DFT results

| crystal | symmetry | functional | result |
|---|---|---|---|
| YFeAl4 | P21/m | DFT-r2SCAN | EFG Vzz (Y) 3.66 ×10²¹ V/m²; EFG asymmetry (Y) 0.78; EFG Vzz (Fe) 4.53 ×10²¹ V/m²; EFG asymmetry (Fe) 0.96 |
| HgZnTe₂ | Pmn2₁ | r2SCAN+rVV10 | EFG Vzz (Zn) -0.42 ×10²¹ V/m²; EFG asymmetry (Zn) 0.33; absolute value of the nuclear quadrupole coupling constant of zinc 1.25 MHz; highest NQR transition frequency for Zn 0.367 MHz |
| La3AlTe6 | Cmc21 | r2SCAN+rVV10 | EFG Vzz (Al) 0.86 ×10²¹ V/m²; EFG asymmetry (Al) 0.21; absolute value of the nuclear quadrupole coupling constant of aluminum 3.04 MHz; highest NQR transition frequency for Al 0.904 MHz |
| CdMnH₂F₈ | C2/m | r2SCAN+U+rVV10 | EFG Vzz (H) 2.34 ×10²¹ V/m²; EFG asymmetry (H) 0.06; absolute value of the nuclear quadrupole coupling constant of hydrogen 0.162 MHz; highest NQR transition frequency for H 0.124 MHz |
| La₃RhAuO | P2₁/m | DFT-r2SCAN | EFG Vzz (Rh) 3.57 ×10²¹ V/m²; EFG asymmetry (Rh) 0.63; EFG Vzz (O) 0.34 ×10²¹ V/m²; EFG asymmetry (O) 0.99; absolute value of the nuclear quadrupole coupling constant of oxygen 0.214 MHz; highest NQR transition frequency for O 0.057 MHz |
| SrCuNb₂O₆F | I4̄m2 | DFT-r2SCAN | EFG Vzz (Sr) -2.45 ×10²¹ V/m²; EFG asymmetry (Sr) 0.00; absolute value of the nuclear quadrupole coupling constant of strontium 18.1 MHz; highest NQR transition frequency for Sr 3.01 MHz; EFG Vzz (Cu) 5.65 ×10²¹ V/m²; EFG asymmetry (Cu) 0.00 |
| CsBiSnSe₄ | P2₁/m | r2SCAN+rVV10 | EFG Vzz (Cs) 4.17 ×10²¹ V/m²; EFG asymmetry (Cs) 0.17; absolute value of the nuclear quadrupole coupling constant of cesium 0.345 MHz; highest NQR transition frequency for Cs 0.074 MHz; EFG Vzz (Bi) 15.7 ×10²¹ V/m²; EFG asymmetry (Bi) 0.87 |
| LiPa₂O₅ | C2/c | DFT-r2SCAN | EFG Vzz (Li) -0.17 ×10²¹ V/m²; EFG asymmetry (Li) 0.36; absolute value of the nuclear quadrupole coupling constant of lithium 0.165 MHz; highest NQR transition frequency for Li 0.084 MHz |